Simulation summary

compound	space group	case	functional	result
MoVW2ScHf	Cm, No. 8	-	r²SCAN	density of states within about 0.4 eV of the Fermi level 1.140 states/eV per atom; energy of mixing from HfScW2Mo2 and HfScW2V2 in the Imm2 structure -19.02 meV/atom
AgMo	P21/m, No. 11	-	PBEsol	shortest distance between two atoms 2.567 Å
In2AsBi	P4mm	sheet, 1 layer	LDA	density of states within about 0.2 eV of the Fermi level 0.298 states/eV per atom
Bi2ZnSe4	R-3m, No. 166	two-dimensional (2D) nanosheet, 2-layer	PBEsol+D3	electron affinity 4.82 eV